r2SCAN+rVV10 gives SnMe4 adsorbed on bare Cu(111) (molecular adsorption, coverage 1.14 nm⁻²) (remark: this method missed its lab check) an adsorption energy E_ads (negative = exothermic) of -0.57 eV.